Calculated properties

Si2N2O (space group Cmc21), B on Si's site next to a vacancy of N, in its lowest form at each charge by DD-r2SCAN (remark: not checked against measurements) => lowest eigenvalue of the elastic dipole tensor in charge state 0 (positive for lattice expansion) -24.6 eV, P_2 (q = 0), elastic dipole tensor eigenvalue with P_1 ≤ P_2 ≤ P_3 (positive for expansion) -9.0 eV, largest eigenvalue of the defect force-dipole tensor at charge 0 (positive when the defect expands the lattice) 3.1 eV
AlN in the flat-layer P6_3/mmc-type hexagonal structure (planarity imposed), 33.3% of cation sites occupied by Y, ε_xx = ε_yy = -3% referred to the wurtzite phase's (0001) plane, one SQS realization, Al32Y16N48 by PBEsol (remark: not checked against measurements) => total energy relative to the wurtzite-structure film 459.8 meV per formula unit
amorphous InGaZnO4 (cooled at 3 K/ps), In atom (bonded to 5 O; 2.65 Å from the defect) at an O vacancy holding two H (charge +2; as one H on metal and a hydroxyl; the missing O was bonded to 2 In and 2 Zn; nearest metals In at 2.1 Å, In at 2.1 Å, Zn at 2.2 Å, Zn at 2.5 Å and Ga at 3.4 Å) by LAK on r2SCAN geometries (remark: such values missed their lab check, which had only other elements; a learned potential made the glass) => ¹¹⁵In quadrupolar coupling constant C_Q -271 MHz
Ge(GeH3)(OH)2-GeH3 + HF reaction in water (Ge-Ge cleavage, Ge cluster model), 1 M etchant, 6 more waters treated explicitly, associative channel by LC-ωPBE-D3(BJ)/SMD//B3LYP-D4 (remark: this method missed its lab check) => Gibbs free energy of the reactant complex relative to the separated reactants at 25 °C 20.4 kJ/mol, ΔG of TS1 for Ge-F bond formation at 25 °C with respect to the separate reactants 64.5 kJ/mol, G(first intermediate, adduct) − G(separated reactants) at 25 °C 55.0 kJ/mol, G(TS2) − G(separated reactants) for the Ge–Ge bond-breaking step at 25 °C 147.0 kJ/mol, ΔG of the second intermediate vs. separated reactants (bond broken, new group bound to the center, 25 °C) 140.7 kJ/mol, Gibbs free energy change from the separated reactants to the product complex at 25 °C 8.5 kJ/mol
bare Ru(0001), band of the in-plane vibration of H bonded to three Ru (2 modes per cell) at the reacting site after the step RuCp2 → C10H9Ru* + H* (RuCp2 dissociates at a C-H bond of a ring), 1.0 nm² cell by r2SCAN+rVV10 (remark: such values missed their lab check in r2SCAN+rVV10; the product may have lower forms) => lowest harmonic frequency in the band 814 cm⁻¹, harmonic wavenumber of the highest mode in the band 821 cm⁻¹
SiGe cluster model GeH(SiH3)2-H undergoing Ge-H oxidation by aqueous HO2⁻, one-step oxidation, [etchant] = 1 M, 3 extra explicit H2O by B3LYP-D4/C-PCM (remark: this method missed its lab check; ωB97M-V's barriers for Ge and SiGe are far above those from measured etch rates) => ΔG at 25 °C from the lower to the upper of the two points defining the ωB97M-V barrier 106.6 kJ/mol
InP (F-43m) at a substitutional Y doping level of 6.1×10²⁰ cm⁻³ (In-site dopant fraction x = 3.12%), r2SCAN+rVV10 cell dimensions of the dopant-free crystal, periodic dopants in the neutral charge state, local point group -43m by r2SCAN (remark: not checked against measurements) => mean NN distance d_NN of Y 2.671 Å, displacement of the Y atom from its ideal lattice site 0.00 Å, average nearest-neighbor distance of the replaced atom in the undoped crystal 2.549 Å
monoclinic HfO2 (space group P2_1/c), complex formed by a substitutional Zr impurity at the Hf site and an interstitial N atom, charge 0, spin 1/2, about C1 symmetry, nucleus: Hf with 7 O at 2.09 to 2.29 Å and 1 N at 2.18 Å, 2.18 Å from the atom with the most spin by HSE06 (remark: this charge is never the stable one) => site spin magnetisation (Voronoi-cell integration) -0.003 electrons, N_d↑ − N_d↓ in the atom's PAW sphere -0.005 electrons
otherwise H-passivated Si(001)-2×1 surface, reaction GeH3C4H9(g) → GeH2C4H9* + H* (dissociative adsorption) at neighbouring atoms of two dimers in one row (bare Si and bare Si), slab model with a 2.36 nm² lateral cell by rev-vdW-DF2//r2SCAN+rVV10 (remark: r2SCAN+rVV10 missed its lab check on barriers; the saddle may be that of another motion) => transition-state energy relative to the adsorbed state 0.07 eV, apparent barrier referenced to separated reactants -0.64 eV, backward reaction barrier 2.14 eV, overall reaction barrier, maximum energy rise from any state to a subsequent state 0.07 eV
sphalerite TeZn, substitutional P impurity at the Te site, defect charge -1, carrier-phonon scattering not included by r2SCAN + T-matrix and Boltzmann transport (remark: this method missed its lab check on dopants that give free carriers; the defect's scattering is probably a little low) => κ_L at room temperature with 1 × 10¹⁷ defects/cm³ 18.1 W/mK, κ_lat(300 K) at a defect concentration of 1×10¹⁸ cm⁻³ 18.0 W/mK, κ_lat(300 K) at a defect concentration of 1×10¹⁹ cm⁻³ 17.5 W/mK, lattice contribution to the thermal conductivity at room temperature with 1 × 10²⁰ defects per cm³ 14.3 W/mK, κ_lat(300 K) at a defect concentration of 1×10²¹ cm⁻³ 6.89 W/mK
Mo at the Σ5 (210)[001] symmetric tilt grain boundary in bcc W, substituting for W, 1.11 solute atoms per nm² by r2SCAN + Landauer transport (remark: this method missed its lab check on pure metals' clean boundaries; may not be converged) => added area-specific resistance vs. the undoped boundary 0 fΩ m², RA 1.42 fΩ m², 1 − T̄ (T̄ = mean electron transmission probability) 54.7 %, Landauer conductance per unit area 0.3857 ×10¹⁵ S/m²
HfF4(100), reaction Hf(NH2)3* + F* → Hf vacancy + HfF(NH2)3(g) at a top Hf atom (originally bonded to 6 F), 1.52 nm² cell by r2SCAN+rVV10 (remark: not checked against measurements) => etch product desorption energy 4.74 eV
rock-salt MgO, complex formed by a substitutional N impurity at the O site and a Mg-site vacancy, charge +1, Cs symmetry, atom: the defect's N, with 1 O and 1 Mg as neighbours by r2SCAN => on-site force constant along the stiffest axis (all other atoms fixed) 37.8 eV/Å², self-force constant along the middle principal axis with the rest of the lattice frozen 6.46 eV/Å², on-site force constant along the softest direction (all other atoms fixed) 4.51 eV/Å²
wurtzite GaN (space group P63mc), B on Ga's site next to Ca on Ga's site, net spin 1 μB at charge 0 and 0 μB at charge -1 by HISS => ΔQ (0/-1) 2.21 amu^½ Å, largest shift in atomic position between the relaxed 0 and -1 charge states 0.21 Å
a-InZnO (In:Zn = 5:1), O atom (neighbours Zn at 1.98 Å (which has 5 O), Zn at 2.02 Å (4 O), In at 2.11 Å (6 O), In at 2.40 Å (6 O)), pristine, quenched model 7, 1 eV broadening, energies calibrated against the measured ZnO peak by LAK with a full core hole on r2SCAN geometries (remark: not checked against measurements; a learned potential made the glass) => σ_peak (O K-edge absorption, 1st of 4 peaks) 0.97 Mb, O K-edge XAS peak cross-section (peak 2 of 4) 0.77 Mb, maximum cross-section of the 3rd of 4 peaks in the O K-edge absorption spectrum 0.71 Mb, O K-edge absorption cross section at the 4th of 4 peaks 0.39 Mb
monoclinic O2Zr (space group P2_1/c), substitutional S impurity at the O site, charge +1, spin 1/2, on the O site with 3 Zr at a mean 2.09 Å, about C1 symmetry, nucleus: O with 3 Zr at 2.07 to 2.25 Å and 1 S at 2.34 Å, 2.34 Å from the atom with the most spin by HSE06 (remark: this charge is never the stable one) => N_p↑ − N_p↓ in the atom's PAW sphere 0.239 electrons
3C-SiC (space group F-43m), interstitial Co, charge -1, no free-carrier scattering, 1e20 defects/cm³ by r2SCAN + T-matrix and Boltzmann transport (remark: this method missed its lab check on dopants that give free carriers; the defect's scattering is probably a little low; may not be converged in the phonon mesh) => κ_L (300 K, massless defect, IFC perturbation only) 363 W/mK
Mn in the Σ = 5 (310) symmetric tilt boundary of fcc Ir, tilt axis [001], number of solute atoms per unit GB area = 1.07 nm⁻² by r2SCAN (remark: this method missed its lab check; the functionals disagree on the sign) => ΔE_seg of the lowest-energy segregation site vs. the most stable bulk Ir site (negative = favourable) -0.23 eV
Mn at the Mo/TaN coincidence phase boundary, (110) plane of Mo against the N-terminated (0001) plane of WC-type TaN, most compressed Mo site, solute density 1/1.05 nm⁻², coincidence cell 15:14, twist 0.4°, ε(TaN) = 1.4%, -0.7% by r2SCAN (remark: not checked against measurements; an idealized interface, with no sites tried inside the TaN) => dopant or impurity segregation energy, bulk Mo substitutional site as zero (negative if trapped) 0.02 eV
amorphous SiO2 with 4.1 OH/nm², band of the bend of CH bonded to two C and Hf (mixed with the C-C stretch of CH bonded to two C and Hf; the highest in wavenumber of 6 such; 2 modes per cell) at the reacting site after the step O-H* + (O)2Hf(C5H5)(NMe2)* → (O)3Hf(C5H5)* + HNMe2 (earlier: HfCp(NMe2)3 binds at O-H and loses NMe2 as HNMe2, then the grafted group loses NMe2 as HNMe2 to another O-H), computational cell 1.5 nm² in area by PBEsol (remark: not checked against measurements; one small patch, and a learned potential made the glass; the product may have lower forms) => IR band intensity per simulation cell (electric field along the surface normal) 0.1 km/mol
amorphous silicon oxycarbide with 9% C and no H (modelled as Si42C10O64), reaction Si-O + HBr → Si-Br + H-O of one molecule with one Si-O bond, at one 1.68 Å bond picked for a low transition state, with the attacked Si bonded to 3 O and 1 C, and the leaving O to 2 Si at an angle of 125° to the bond by r2SCAN+rVV10 (remark: the glass is a bond-switching model) => ZPE(pre-reaction complex) − ZPE(free molecule) − ZPE(empty glass) 0.04 eV, zero-point energy (ZPE) contribution to the transition state energy, referenced to the isolated molecule and the empty glass 0.05 eV, zero-point energy correction to the reaction energy (relative to the free gas and the empty glass) 0.15 eV
adsorbate-free Co(0001) surface, ordered monolayer of the thiol C18H38S (R-SH → RS* + ½ H2, R = octadecyl), surface density 4.76 molecules per nm², 1 in each cell by rev-vdW-DF2 (remark: this kind of calculation missed its lab check; such tilts were far too large) => tail tilt angle θ from the surface normal 38 degrees
monoclinic P21/c phase of HfO2 with 3.12% of the O atoms removed for charge compensation and 12.5% of the cations replaced by La, layer by layer, in adjacent cation planes normal to the b axis of the ferroelectric phase, σ = 0, Hf28La4O62 supercell by r2SCAN+rVV10 (remark: not checked against measurements) => K_VRH 187 GPa, Hill shear modulus, G_H 85 GPa
cubic Sc2O3 (space group Ia-3), Ga on Sc's site next to a vacancy of Sc, in the lowest form on its migration path by HSE06 (remark: a rival form or path lies close; not checked against measurements) => relaxation volume at charge -3, Fermi level at the top of the valence band 6.2 Å^3, relaxation volume for q = -3, E_F at the CBM 2.3 Å^3
the Σ5 (110)/(7-10)[001] asymmetric tilt grain boundary in bcc Fe by r2SCAN (remark: this method missed its lab check; r2SCAN probably overstates its magnetism) => GB energy 1.471 J m-2, excess volume per unit area 0.32 Å
2H-S2W (space group P6_3/mmc), complex formed by a substitutional C impurity at the S site and a substitutional Mo impurity at the W site, 2H polytype, at the measured lattice, charge 0, atom: Mo with 1 C at 2.02 Å and 5 S at 2.41 to 2.43 Å, part of the defect by HSE06 ΔSCF on r2SCAN geometries (remark: such values missed their lab check, which had only other elements) => Mo 3d core-level binding energy shift relative to substitutional Mo on the W site in charge state 0 -0.15 eV
an O vacancy near the interface of Al2O3 on Ga-terminated GaAs(001), 5.9 Å into the amorphous Al2O3 from interface 2, the lower cation-terminated (001) face of GaAs against Al2O3, at a site bonded to 3 Al by r2SCAN (remark: one site in one model; includes a wider rearrangement of the stack; a lower structure may be missing; the same calculation in HSE06 missed its lab check) => Hubbard U of the defect level, U_eff, with q = +1 as the middle charge state -1.28 eV
Zr adatom at a close-packed Cu(100) step by PBEsol (remark: the same calculation in r2SCAN+rVV10 missed its lab check on metal adatoms; the adatom is metastable, as it's lower once it enters or rearranges the surface) => adsorption energy of the adatom attached to the step from the lower terrace, free-atom reference (negative = bound) -6.034 eV
a-HfO2 on a-InGaZnO4, Zn atom (bonded to 4 O at 1.90 to 2.05 Å; 3.6 Å from the defect's centre; 1.2 Å into the amorphous HfO2 from the interface) at an O vacancy (charge 0; 2.4 Å into the amorphous InGaZnO4 from the interface) in a stack by HSE06 ΔSCF (remark: atoms' shifts narrowly missed their lab check; one small model of the interface; includes a wider rearrangement of the stack; atoms move off their sites) => E_B(Zn 2p, with defect) − E_B(Zn 2p, same atom without defect) 0.13 eV
gaseous RuMeCl2, name: dichloro(methyl)ruthenium by binary-encounter-Bethe (BEB) theory on Hartree-Fock orbitals with an ωB97M-V threshold (remark: not checked against measurements) => k_iz (Maxwellian, T_e = 2 eV) 2.5e-16 m³/s, k_iz (Maxwellian, T_e = 3 eV) 2.3e-15 m³/s, k_iz (Maxwellian, T_e = 5 eV) 1.7e-14 m³/s
surface reaction NiCl2* → NiCl* + Cl* on nickel-terminated δ-Ni2Si(100) (axes b < a < c) precovered with 9.6 oxygen atoms/nm², slab area 1.05 × 10⁻¹⁴ cm² per cell by optB88-vdW//rev-vdW-DF2 (remark: the same calculation in rev-vdW-DF2 missed its lab check on clean surfaces' barriers; the surface itself rearranges; an adsorbed state may be short-lived; it may split as it lands; the layer has a lower arrangement that the search missed; the barrier may be too high, as the path starts above the reactants' lowest state; the layer rearranges into a higher form than its reference, and a lower one may exist; may include a further rebuilding of the surface; the saddle is mainly another motion than the bond's breaking) => activation energy from the adsorbed reactant 0.65 eV
Si2Ti (space group Fddd), interstitial P atom, lowest-energy site, P kicks out Si and occupies its site, P coordinated by 5 Ti and 9 Si, host Si displaced off-lattice, P referenced to gas-phase P2 by r2SCAN (remark: not checked against measurements; the lowest interstitial has a host atom off its site, which may take a high barrier to reach; in the undisturbed crystal it would dissolve less, bind to vacancies more strongly and perhaps move faster) => dissolution energy neglecting zero-point vibrations 1.05 eV, ZPE-corrected solution energy 1.08 eV